C2 N2 Ta1 Zr3 (P-6m2) was studied in r²SCAN, where its phonon-limited resistivity at 300 K equals 52.9 μΩ cm.
HfW (P21/m) (on the lattice of TiW) was studied in GGA-PBEsol, where its phonon-limited resistivity at 300 K equals 15.2 μΩ cm.
ScZrAg4Ga2 (P-6m2) was studied in GGA-PBEsol, where its phonon-limited resistivity at 300 K equals 31.2 μΩ cm.
Within r²SCAN, Mg1 Pt1 Rh1 Sc1 (F-43m) is found to have a phonon-limited resistivity at 300 K of 8.4 μΩ cm.
Ti2MoCu (P4/mmm) was studied in r²SCAN, where its phonon-limited resistivity at 300 K equals 31.7 μΩ cm.
Ta (Im-3m) (+6.75% shear strain between [110] and [001]) was studied in r²SCAN, where its phonon-limited resistivity at 300 K equals 16.9 μΩ cm. As measured, unstrained Ta (Im-3m) has a resistivity of 13 μΩ cm (293 K).
Ir1 Y1 (P63/mmc) was studied in GGA-PBEsol, where its phonon-limited resistivity at 300 K equals 47.6 μΩ cm.
Within r²SCAN, C3 W2 Zr2 (Imm2) is found to have a phonon-limited resistivity at 300 K of 75.9 μΩ cm.
Within r²SCAN, Pd4 Ti1 (I4/m) is found to have a phonon-limited resistivity at 300 K of 76.3 μΩ cm.
Within GGA-PBEsol, C1 Hf2 O1 (I41/amd) is found to have a phonon-limited resistivity at 300 K of 17.1 μΩ cm.
C1 N3 Ta2 W2 (Pm) was studied in GGA-PBEsol, where its phonon-limited resistivity at 300 K equals 21.4 μΩ cm.
Hf2RuRh (P4/mmm) was studied in r²SCAN, where its phonon-limited resistivity at 300 K equals 20.4 μΩ cm.
Al3 In2 Ni1 Y3 (P-62m) was studied in GGA-PBEsol, where its phonon-limited resistivity at 300 K equals 30.4 μΩ cm.
C2 In1 P1 Ta4 (P-6m2) was studied in r²SCAN, where its phonon-limited resistivity at 300 K equals 23.8 μΩ cm.
Within r²SCAN, As1 C2 Hf4 Te1 (P-6m2) is found to have a phonon-limited resistivity at 300 K of 31.7 μΩ cm.
Within GGA-PBEsol, La2 Sc1 (C2/c) (remark: doubtful) is found to have a phonon-limited resistivity at 300 K of 202.5 μΩ cm.
Within GGA-PBEsol, TiAl2Si (I-4m2) (remark: doubtful) is found to have a phonon-limited resistivity at 300 K of 35.9 μΩ cm.
Within GGA-PBEsol, La1 Ni1 Si1 Zn1 (R3m) (using the LaNiZnAl cell parameters) is found to have a phonon-limited resistivity at 300 K of 68.5 μΩ cm.
Within GGA-PBEsol, Lu2InGe (Amm2) is found to have a phonon-limited resistivity at 300 K of 29.6 μΩ cm.
Within r²SCAN, Ag2 La1 Ni3 (Cmmm) is found to have a phonon-limited resistivity at 300 K of 20.3 μΩ cm.
ordered W0.75Mo0.25Si2 (P4/mmm) was studied in GGA-PBEsol, where its phonon-limited resistivity at 300 K equals 12.7 μΩ cm.
Within GGA-PBEsol, MgLaZnIn2 (I4mm) is found to have a phonon-limited resistivity at 300 K of 21.5 μΩ cm.
Within GGA-PBEsol, Zr5VC6 (P-3m1) (on the lattice of Ta5VC6) is found to have a phonon-limited resistivity at 300 K of 36.3 μΩ cm.
Within GGA-PBEsol, In1 Pd1 Sb1 (Fmmm) is found to have a phonon-limited resistivity at 300 K of 17.7 μΩ cm.
Within GGA-PBEsol, YAgSi (P63mc) (on the lattice of YAgGe) (remark: doubtful) is found to have a phonon-limited resistivity at 300 K of 38.0 μΩ cm.
Within r²SCAN, A15 Mo is found to have a phonon-limited resistivity at 300 K of 20.6 μΩ cm. Measurements on Mo (Im-3m) find a resistivity of 5 μΩ cm.
Within r²SCAN, Mg1 Ni2 P2 (I4/mmm) is found to have a phonon-limited resistivity at 300 K of 16.4 μΩ cm.
Within GGA-PBEsol, Ag1 Cu2 Ru1 (Pmm2) is found to have a phonon-limited resistivity at 300 K of 13.0 μΩ cm.
Within GGA-PBEsol, Au1 Cu1 In1 Zr1 (F-43m) is found to have a phonon-limited resistivity at 300 K of 27.1 μΩ cm.
Within GGA-PBEsol, AuIn (P-1) is found to have a phonon-limited resistivity at 300 K of 8.2 μΩ cm.
Cu1 Si2 Y1 Zn1 (I-4m2) was studied in r²SCAN, where its phonon-limited resistivity at 300 K equals 26.5 μΩ cm.
Within r²SCAN, ordered VGe0.5Si1.5 (Amm2) (using the W2GeSi3 cell parameters) is found to have a phonon-limited resistivity at 300 K of 14.8 μΩ cm.